rev-vdW-DF2 run on OH-terminated amorphous SiO2 (4.1 OH nm⁻²), band of the N-C stretch of CH3 bonded to N (mixed with the C-C stretch of CH3 bonded to C; one mode per cell) at the reacting site after the step (O)2Hf(NEtMe)2* + H2O → (O)2Hf(NEtMe)(OH)* + HNEtMe (earlier: Hf(NEtMe)4 binds at O-H and loses NEtMe as HNEtMe, then the grafted group loses NEtMe as HNEtMe to another O-H), cell area 1.5 nm² (remark: one small patch, and a learned potential made the glass; the product may have lower forms) finished: mean bond length ⟨r⟩ of the stretching bonds = 1.461 Å